Calculated properties

magnesium at a Σ = 17 (410)[001] symmetrical tilt boundary in an fcc copper bicrystal, one solute atom per 0.79 nm²
functional: r²SCAN
remark: this method missed its lab check
E_seg,min (from a bulk Cu substitutional site, negative if bound): -0.99 eV